Calculated properties

r2SCAN+D3(BJ) run on Hf3TiSe8 (P2/m), sheet, 2 layers finished: theoretical smallest direct gap = 0.358 eV
r2SCAN run on Co5Pt4, film, in (110) orientation,, approximately 11 Å thick, {100} in cubic notation, with iron replacing the outermost cobalt finished: density of states within about 0.2 eV of the Fermi level = 0.756 states/eV per atom, spin polarisation near the Fermi level = -61.20 %, largest spin moment on one atom = 3.264 μB
WC run on LaYAgZn (P4mm), (110) surface, 10.2 Å film finished: density of states within about 0.2 eV of the Fermi level = 1.083 states/eV per atom
PBEsol run on Au3Cu (Pm-3m), Pb substituting for Au, 1 in 24 finished: substitution energy = 0.8 eV
HSE06 run on permingeatite (Cu3SbSe4), Cu-site As (AsCu) (site 1 of 2), substitution level 1/12 finished: density of states within about 0.4 eV of the Fermi level = 0.233 states/eV per atom
HSE06 run on Zr6GaBi2 (P-62m, hexagonal) finished: density of states within about 0.2 eV of the Fermi level = 0.279 states/eV per atom
N12 run on YIr2P2, film, in (100) orientation,, slab thickness of about 8 Å, indexed in the ordered cell, Ir atoms nearest the surface replaced with Rh finished: work function = 3.9 eV
MACE-MPA-0 (machine-learned potential) run on ordered Zr0.5Ti1.5Ta3Si4 (P1, triclinic) finished: volume = 16 Å³/atom